When Cu12GaGe3 in P4/mmm, tetragonal is calculated with r2SCAN, the closest Cu–Cu contact distance is 2.59 Å, the distance between the nearest copper and gallium atoms is 2.59 Å and the distance between the nearest copper and germanium atoms is 2.59 Å.

When K6SrBr8 in Fm-3m, cubic is calculated with r²SCAN+rVV10, the distance between the nearest strontium and bromine atoms is 3.04 Å and the distance between the nearest potassium and bromine atoms is 3.27 Å.

When BaCuIO6 in P312, trigonal is calculated with r2SCAN, the distance between the nearest iodine and oxygen atoms is 1.89 Å, the distance between the nearest copper and oxygen atoms is 1.99 Å and the distance between the nearest barium and oxygen atoms is 2.68 Å.

When ErCuW2O8 in P-1 is calculated with r2SCAN, the distance between the nearest tungsten and oxygen atoms is 1.78 Å, the distance between the nearest copper and oxygen atoms is 1.83 Å and the distance between the nearest erbium and oxygen atoms is 2.24 Å.

When Ca2Rh5ZnB2 in P4/mbm, tetragonal is calculated with r2SCAN, the distance between the nearest rhodium and boron atoms is 2.18 Å, the distance between the nearest rhodium and zinc atoms is 2.68 Å and the distance between the nearest calcium and boron atoms is 2.71 Å.

We ran r2SCAN on Ag3Au6Ge in P21/m and found that its distance between the nearest gold and germanium atoms is 2.76 Å, its closest Au–Au contact distance is 2.84 Å, its distance between the nearest silver and gold atoms is 2.87 Å and its closest Ag–Ag contact distance is 2.89 Å.

We ran r2SCAN on C14 NdOs2 and found that its closest Os–Os contact distance is 2.62 Å and its distance between the nearest neodymium and osmium atoms is 3.13 Å.

When Ba2Al2Bi3 in C2/m, monoclinic is calculated with r²SCAN+rVV10, the distance between the nearest aluminum and bismuth atoms is 2.72 Å and the distance between the nearest barium and bismuth atoms is 3.47 Å.